Simulation summary

compound  space group  system  functional  me* [m_e]  experiment
beta-tridymite SiO2  P6_3/mmc, hexagonal  -  GLLB-SC  0.62  SiO2 (amorphous): electron mass = 0.5 m_e (film, tunnelling effective mass, thermally grown thin oxide, Fowler-Nordheim tunnelling)
Hf3ZrO8  P-1, triclinic  -  DFT (r2SCAN)  1.11  -
HfZrS4  -  free-standing 2D crystal, uniaxial Δa/a0 = +2.4%, with a the shortest lattice vector  DFT (PBE)  0.41  -
ScCu2InO4  P2/m, monoclinic  -  revPBE  0.62  -